Calculated properties

1. interstitial H near the interface of amorphous Al2O3 on SnO(001), depth 0.0 Å in SnO from interface 1, O-bonded (1) at charge +1, Sn-bonded (1) at charge -1: HISS (remark: one site in one model; one charge is only metastable; its depth differs with its charge; the same calculation in HSE06 missed its lab check) transition level above valence band of SnO (+1/-1) 1.30 eV